First-principles data

With r2SCAN meta-GGA, we obtain for Cd1 K2 O10 Se2 in No. 2 a magnetic polarization J of 0.096 T. Experiment gives Ge3 Mn5 (P63/mcm) a saturation magnetisation of 1.343 T (bulk material). With r2SCAN meta-GGA, we obtain for Ge3 Mn5 in No. 15 a magnetic polarization J of 1.63 T and a spin polarization ratio at the Fermi level of -45 %. With r²SCAN+U, we obtain for Br6 Ce1 Fr2 Na1 in No. 225 a magnetic polarization J of 0.030 T. With r2SCAN meta-GGA, we obtain for Co2 Ir1 Pd1 in No. 166 a magnetic polarization J of 1.11 T and a spin polarization ratio at the Fermi level of -72 %. Calculations on Mn1 Na2 Se6 Ti2 in No. 12 with r2SCAN meta-GGA yield a magnetic polarization J of 0.23 T. With r²SCAN+U, we obtain for CsUNb2O8 in P-3m1 a magnetic polarization J of 0.044 T. With r2SCAN meta-GGA, we obtain for Ce1 Ga1 Rh1 in No. 62 a magnetic polarization J of 0.18 T and a spin polarization ratio at the Fermi level of 55 %. Calculations on C2H10CeCl3O3 in No. 2 with r²SCAN+rVV10 yield a magnetic polarization J of 0.052 T. With r2SCAN meta-GGA, we obtain for Fe1 Rh6 Ti5 in No. 71 a magnetic polarization J of 0.11 T and a spin polarization ratio at the Fermi level of -14 %. Calculations on Co6 Mo1 Nb1 in No. 187 with r2SCAN meta-GGA yield a magnetic polarization J of 0.37 T and a spin polarization ratio at the Fermi level of -47 %. Calculations on Ti3CoNi2 in P-3m1 with r2SCAN meta-GGA yield a magnetic polarization J of 0.19 T and a spin polarization ratio at the Fermi level of 28 %. Calculations on Ir2 Ni3 Pt2 in No. 12 with r2SCAN meta-GGA yield a magnetic polarization J of 0.52 T and a spin polarization ratio at the Fermi level of -34 %.